DFT results

[optPBE-vdW] tetragonal MoPt5Cu4 [P4/mmm, no. 123], (101) slab, 5.4 Å film: N(E) within ~0.2 eV of EF = 0.905 states/eV per atom
[r²SCAN] orthorhombic MnAu2Sn6 [Immm, no. 71]: N(E) within ~0.2 eV of EF = 0.405 states/eV per atom, degree of spin polarisation around EF = 4.67 %, max. atomic spin moment ms = 3.424 μ_B
[r2SCAN+rVV10] Rh2O3(II)-type Fe2O3, P_O (site 1 of 2), 1 in 24 (remark: doubtful: the run may have ended in a false, metastable or unconverged electronic or spin state): total spin magnetic moment of the cell = 65 μ_B
[vdW-DF3-opt2] hexagonal Pd6Cu2Ge [P-62m, no. 189], (10-10) slab, 18.8 Å film (remark: doubtful: it includes the strain energy of another functional's geometry): E_surf = 1.66 J/m2
[GAM] Zn4SnGe3N8 [P1] (remark: doubtful: it includes the strain energy of another functional's geometry): mixing enthalpy with respect to Pna21 ZnGeN2 and Pna21 ZnSnN2 = 12.19 meV atom⁻¹
[BEEF-vdW] monoclinic MgAgCl3 [P21/m, no. 11], (110) slab, 13.1 Å film: electron affinity χ = 4.17 eV
[GGA-PBEsol] monoclinic Sn2Si5C [Cm, no. 8] (remark: without LO-TO splitting): maximum zone-center phonon frequency (no LO-TO splitting) = 769 cm^-1
[HSE06] BaB2GeO6 [R-3], Al substituting for Ge, 1 in 7 (remark: doubtful: it includes the strain energy of another functional's geometry): energy of substitution = -1.00 eV
[r²SCAN] tetragonal YTaCo4B4 [P4/mmm, no. 123], neutral Y_Co, 40-atom cell: mean outward relaxation of the nearest neighbours around the defect = 0.380 Å, greatest distance moved by any host atom = 0.614 Å
[optB88-vdW] trigonal FeCo8Ni3 [P-31m, no. 162], (10-10) slab, 7.4 Å film: net magnetic moment μ = 1.53 Bohr magnetons per atom
[GGA-PBEsol] ScMnGe [P4/nmm], (001) surface, 6.7 Å film: work function = 3.16 eV
[GGA-PBEsol] monoclinic NbCrTe5 [P21/m, no. 11], (001) slab, 20.1 Å film: net magnetic moment μ = 0.42 Bohr magnetons per atom